With r²SCAN ΔSCF on r²SCAN+rVV10 geometries, we obtain for a C atom (in C7H11HfN; bonded to 3 H and N; one of 2 alike) of the adsorbed product of the step O-H* + O-Hf(C5H5)(NMe2)2* → (O)2Hf(C5H5)(NMe2)* + HNMe2 (earlier: HfCp(NMe2)3 binds at O-H and loses NMe2 as HNMe2) on OH-terminated amorphous HfO2 (6.7 OH nm⁻²) (0.84 nm⁻² coverage) (remark: not checked against measurements; one small patch, and a learned potential made the glass; the product may have lower forms) a C 1s BE shift with respect to C attached to 3 H and one N in the free CpHf(NMe2)3 molecule of -0.98 eV, a ΔBE_initial(C 1s) vs. C bonded to 3 H and N in HfCp(NMe2)3(g) of -0.03 eV and a final-state contribution to the C 1s core-level shift relative to C bonded to 3 H and N in gas-phase HfCp(NMe2)3 of -0.95 eV.